DFT results

Formula & Symmetry & System & Functional & Remark & Result \\
\hline
europium hafnate pyrochlore & - & S_O (next to 4 Eu), 1 in every 28 substituted & OFR2 & - & density of states within about 0.4 eV of the Fermi level 0.486 states/eV per atom; spin polarisation near the Fermi level 99.07 %; net spin moment of the cell 48 μB; largest spin moment on one atom 5.874 μB \\
ZrTiO4 & P21 & (001) surface, 15.3 Å film & PET-OMat-S (machine-learned potential) & - & surface energy 2.11 J/m² \\
scheelite lutetium orthovanadate & - & Cd_V, 1 in every 4 substituted & mBEEF & - & net spin moment of the cell 3 μB; largest spin moment on one atom 0.643 μB \\
SrPSe₃ & P2₁/c & Bi_Se (site 2 of 3), 1 in every 24 substituted & HSE06 & - & computed widest gap near the Fermi level 1.231 eV; computed gap between filled and empty levels 0.903 eV; net spin moment of the cell 1 μB; largest spin moment on one atom 0.270 μB \\
ZrCuSi & Pnma & (001) slab, slab thickness = 10.8 Å & PBEsol & - & density of states within about 0.2 eV of the Fermi level 0.698 states/eV per atom \\
Mg₂PdIn & P4/mmm & - & r2SCAN-L & - & volume 18.6 Å³ per atom \\
BaGaGeH & P3m1 & (11-20) surface, 6.5 Å film & r²SCAN & - & surface energy 0.75 J/m² \\
ordered Sc₀.₅Ga₀.₅N & R-3m & neutral v_Ga, vs. pure elements, 28 atoms/cell & PBEsol & - & formation energy 5.62 eV \\
Ta₃WSe₈ & Cm & 2D form, 1-layer & r2SCAN+D3(BJ) & - & cleavage energy 0.47 J/m² \\
Ru₂Rh₃CoAl₆ & Fmmm & - & HSE06 & doubtful & density of states within about 0.4 eV of the Fermi level 0.192 states/eV per atom \\
YAgS2 & C2 & (100) surface, 6.6 Å film & PBEsol & - & ionization energy 5.78 eV \\
Al₃P₂Sb & P3m1 & As_P (site 1 of 2), 1 in every 18 substituted & HSE06 & doubtful: it includes the strain energy of another functional's geometry & substitution energy 0.08 eV \\
Cs₅AuBr₄ & I4/mmm & - & PBEsol & - & volume 46.3 Å³ per atom \\
Sn4S3SeTe4 & P3m1 & neutral Te vacancy (site 1 of 4), 36-atom cell, from the pure elements & PET-OMat-S (machine-learned potential) & doubtful: it includes the strain energy of another functional's geometry & formation energy -0.74 eV \\
ZrPt₇Ge₂ & I4/mmm & - & mBEEF & - & density of states within about 0.2 eV of the Fermi level 0.260 states/eV per atom \\
SrCaAuSi₃ & Fmmm & Sb_Si (site 1 of 2), 1 in every 12 substituted & r²SCAN & - & substitution energy 0.44 eV \\
GaAlSeS & P3m1 & sheet, 2 layers & PBEsol+D3 & - & computed band gap 1.50 eV \\
Sc₅Co₄Ga & P4/mmm & (110) slab, slab thickness = 8.8 Å & HSE06 & - & density of states within about 0.2 eV of the Fermi level 0.298 states/eV per atom; largest spin moment on one atom 1.723 μB \\
Ba₃Mg₄La & P4/mmm & Zr_La, 1 in every 4 substituted & r²SCAN & - & density of states within about 0.4 eV of the Fermi level 0.938 states/eV per atom \\
BeHg5Te6 & Cm & Ga substituting for Hg (site 1 of 3), 1 in 15 & PET-OMat-S+D3(BJ) (machine-learned potential) & - & substitution energy -0.31 eV \\
CaBiS₂Cl & C2/m & (100) slab, slab thickness = 13.2 Å & PBEsol & - & surface energy 0.40 J/m² \\
Ba2LaNbO6 & C2/m & - & HSE06 & - & computed widest gap near the Fermi level 4.614 eV; computed gap between filled and empty levels 4.614 eV \\
ScCuSnS₃ & Cmc2₁ & neutral v_S (next to 1 Cu, 2 Sc and 1 Sn), calculated in a cell of 36 atoms & HSE06 & - & computed widest gap near the Fermi level 1.137 eV; computed gap between filled and empty levels 1.137 eV \\
HfTiIr4Zn2 & P4/mmm & Zr substituting for Ti, 1 in 4 & PBEsol & - & substitution energy 0.27 eV \\
ordered Sn₀.₆Si₀.₄ & Imma & neutral Sn_Si (site 1 of 2), 30-atom supercell, Sn-rich conditions & MACE-MPA-0 (machine-learned potential) & - & formation energy 0.21 eV \\
TiNb₃CN₃ & R3m & - & PET-MAD-S 1.6 (machine-learned potential) & without LO-TO splitting & highest zone-center phonon 619 cm⁻¹ \\
V6Pd3NiAg2 & C2/m & - & MACE-MPA-0 (machine-learned potential) & - & formation energy 0.06 eV per atom \\
InAl2As2Sb & I-4m2 & (100) surface, 6.3 Å film & HSE03 & doubtful: it includes the strain energy of another functional's geometry & surface energy 0.67 J/m² \\
triclinic RhBi₂ & - & (110) slab, slab thickness = 9.7 Å & r²SCAN & - & surface energy 0.49 J/m² \\
Ru₃Rh₂CoAl₆ & Immm & - & HSE06 & - & density of states within about 0.4 eV of the Fermi level 0.229 states/eV per atom \\
Ga3Al2PAs4 & Cm & Si substituting for As (next to 1 Al and 3 Ga), 1 in 12 & LDA & - & computed widest gap near the Fermi level 0.981 eV; computed gap between filled and empty levels 0.000 eV \\
HfTi₅N₆ & P4/mmm & O_N (site 3 of 4), 1 in every 24 substituted & r²SCAN & - & density of states within about 0.4 eV of the Fermi level 0.405 states/eV per atom \\